Calculated properties

Crystal  Case  Theory  Remark  Shortest H–Si bond length between adsorbate and surface [Å]
atomic H adsorbed on Si-terminated Mo3Si(110) precovered with 17.7 Si per nm²  1.35 nm² cell  rev-vdW-DF2  the surface itself rearranges; the layer rearranges into a lower form than its reference; the search may have missed a lower arrangement of the layer  1.52